Ca$_4$Pt$_2$FeNiN$_2$ [No. 139], (001) in-plane biaxial strain of +1.6% by optB88-vdW → net magnetization 0.15 μB per atom
SrIrFeB$_2$ [No. 119] by hybrid DFT (HSE06) → net magnetization 0.48 μB per atom
ScRhNiLi [No. 216], cell parameters taken from ScRhNiZn by DFT (PBEsol) → net magnetization 0.00 μB per atom
Sc$_2$MnNi$_2$Sn [No. 164], cell parameters taken from Sc$_2$MnRu$_2$Sn by r2SCAN+rVV10 → net magnetization 0.75 μB per atom
TaZrCrRu [No. 99] by OFR2 → net magnetization 0.16 μB per atom
NiRhF$_6$ [No. 148], (0001) in-plane biaxial strain of +1.2% by DFT (r2SCAN) → net magnetization 0.38 μB per atom
Rh$_4$Ni [No. 12] by DFT (r2SCAN) → net magnetization 0.24 μB per atom
Fe$_2$CoPd$_2$Ni [No. 99] by r2SCAN+rVV10 → net magnetization 1.58 μB per atom
NdScSi [I4/mmm] by PBEsol+SOC → net magnetization 1.32 μB per atom
Re$_3$MoSe$_2$Te$_6$ [No. 156] by hybrid DFT (HSE06) → net magnetization 0.20 μB per atom
FeVO4 [F222] by rev-vdW-DF2 → net magnetization 0.00 μB per atom
NaTiPoTe [R-3m] by DFT (PBEsol) → net magnetization 0.22 μB per atom